product complex of the gas-phase ligand exchange MoCl4 + Al(N(CH3)2)3 → Mo(N(CH3)2)Cl3 + Al(N(CH3)2)2Cl, in the S = 1 spin state
functional: ωB97X-D3(BJ)
interatomic distance R(Mo-Cl) for the bond cleaved during the reaction: 3.98 angstrom
Mayer bond index of the Mo-Cl bond that the reaction cleaves: 0.00
interatomic distance R(Al-N) for the bond cleaved during the reaction: 1.95 angstrom
Mayer bond index of the Al-N bond that the reaction cleaves: 0.57
molybdenum–nitrogen distance for the bond that the reaction forms: 2.06 angstrom
Mayer bond order of the new Mo–N bond made by the reaction: 0.75

transition structure for the gas-phase conversion of MoCl5 and SiF(OSiH3)3 into MoCl4F and SiCl(OSiH3)3, doublet path; second reactant: a molecular model of a fluoride; surface modeled: silica
functional: ωB97X-D3(BJ)
bond-breaking Mo···Cl distance: 2.42 angstrom
Mo-Cl Mayer bond order (breaking bond): 0.74
bond-breaking Si···F distance: 1.83 angstrom
Si-F Mayer bond order (breaking bond): 0.57
bond-forming Mo···F distance: 2.10 angstrom
Mo–F Mayer bond order (forming bond): 0.33

the product complex of the gas-phase ligand exchange MoOCl4 + AlH3 → MoH(O)Cl3 + AlH2Cl, singlet
functional: ωB97X-V
interatomic distance R(Mo-Cl) for the bond cleaved during the reaction: 4.28 angstrom
Mayer bond index of the Mo-Cl bond that the reaction cleaves: 0.00
interatomic distance R(Al-H) for the bond cleaved during the reaction: 4.68 angstrom
Mayer bond index of the Al-H bond that the reaction cleaves: 0.00
molybdenum–hydrogen distance for the bond that the reaction forms: 1.63 angstrom
Mayer bond order of the new Mo–H bond made by the reaction: 0.86

reactant complex of the gas-phase protolysis MoOCl4 + CH3CH(CH3)OH → MoO(CH3CH(CH3)O)Cl3 + HCl, S = 0
functional: ωB97X-D3(BJ)
interatomic distance R(Mo-Cl) for the bond cleaved during the reaction: 2.30 angstrom
Mayer bond index of the Mo-Cl bond that the reaction cleaves: 1.05
interatomic distance R(H-O) for the bond cleaved during the reaction: 0.97 angstrom
Mayer bond index of the H-O bond that the reaction cleaves: 0.94
molybdenum–oxygen distance for the bond that the reaction forms: 2.37 angstrom
Mayer bond order of the new Mo–O bond made by the reaction: 0.22

gaseous MoCl
functional: PBE0-D3(BJ)
Mo-Cl bond distance, center to ligand: 2.288 angstrom
central Mo atomic charge from intrinsic atomic orbitals: 0.47 e
QTAIM charge on the central Mo: 0.62 e

the reactant complex of the gas-phase protolysis MoOCl3 + CH3OH → MoO(CH3O)Cl2 + HCl, doublet
functional: ωB97X-D3(BJ)
interatomic distance R(Mo-Cl) for the bond cleaved during the reaction: 2.31 angstrom
Mayer bond index of the Mo-Cl bond that the reaction cleaves: 0.92
interatomic distance R(H-O) for the bond cleaved during the reaction: 0.97 angstrom
Mayer bond index of the H-O bond that the reaction cleaves: 0.93
molybdenum–oxygen distance for the bond that the reaction forms: 2.18 angstrom
Mayer bond order of the new Mo–O bond made by the reaction: 0.34

gas-phase reaction of MoOCl4 with SiH3N(CH3)2 to give MoO(N(CH3)2)Cl3 and SiH3Cl
functional: ωB97X-D3(BJ)
internuclear separation of the reacting Mo–Cl bond in the first reactant: 2.27 angstrom
Mayer bond order (MBO) of the reactive Mo–Cl bond in the first reactant: 1.09
first reactant's Hirshfeld charge on molybdenum: 0.82 e
Si–N bond length (reacting bond, second reactant): 1.72 angstrom
Mayer bond order of the reacting Si-N bond in the second reactant: 1.11
Si Hirshfeld charge (reactant 2): 0.34 e

an intermediate of the gas-phase ligand exchange MoOCl4 + Al(CH3)3 → MoO(CH3)Cl3 + Al(CH3)2Cl, singlet, with both the old and the new bonds
functional: ωB97X-D3(BJ)
interatomic distance R(Mo-Cl) for the bond cleaved during the reaction: 2.51 angstrom
Mayer bond index of the Mo-Cl bond that the reaction cleaves: 0.64
interatomic distance R(Al-C) for the bond cleaved during the reaction: 2.08 angstrom
Mayer bond index of the Al-C bond that the reaction cleaves: 0.59
molybdenum–carbon distance for the bond that the reaction forms: 2.51 angstrom
Mayer bond order of the new Mo–C bond made by the reaction: 0.54

gaseous MoCl2, name: molybdenum dichloride
functional: ωB97X-D3(BJ)
Mo–Cl interatomic distance (central atom to ligand): 2.265 angstrom
angle subtended at Mo by two Cl atoms: 131 degrees

gas-phase proton-transfer reaction MoOCl4 + N2H4 → MoO(NH2NH)Cl3 + HCl
functional: ωB97X-D3(BJ)
internuclear separation of the reacting Mo–Cl bond in the first reactant: 2.27 angstrom
Mayer bond order (MBO) of the reactive Mo–Cl bond in the first reactant: 1.09
first reactant's Hirshfeld charge on molybdenum: 0.82 e
H–N bond length (reacting bond, second reactant): 1.02 angstrom
Mayer bond order of the reacting H-N bond in the second reactant: 0.99

transition state for the gas-phase ligand-exchange reaction MoO2Cl2 + SiH2I2 → MoO2ClI + SiH2ClI, on the singlet potential energy surface
functional: ωB97X-D3(BJ)
bond-breaking Mo···Cl distance: 2.57 angstrom
Mo-Cl Mayer bond order (breaking bond): 0.52
bond-breaking Si···I distance: 2.71 angstrom
Si-I Mayer bond order (breaking bond): 0.63
bond-forming Mo···I distance: 2.72 angstrom
Mo–I Mayer bond order (forming bond): 0.78

gas-phase TS connecting the reactants MoCl5 and cyclo[OSiH2OSiH2OSiH2] with the product Mo(OSiH2OSiH2OSiH2Cl)Cl4, doublet path; second reactant: a molecular model of a siloxane ring of three Si; surface modeled: silica
functional: ωB97X-D3(BJ)
bond-breaking Mo···Cl distance: 2.51 angstrom
Mo-Cl Mayer bond order (breaking bond): 0.60
bond-breaking Si···O distance: 2.01 angstrom
Si-O Mayer bond order (breaking bond): 0.43
bond-forming Mo···O distance: 1.96 angstrom
Mo–O Mayer bond order (forming bond): 0.57